Calculated properties

Formula; Symmetry; Theory; Remark; Mixing enthalpy with respect to R3̄m BaSiO₃ and R3̄m BaGeO₃ [meV per atom]
Ba3Si2GeO9; R-3m; rigid-ion Morse (force field); doubtful: the cell and its end members may not have kept one structure; 30.61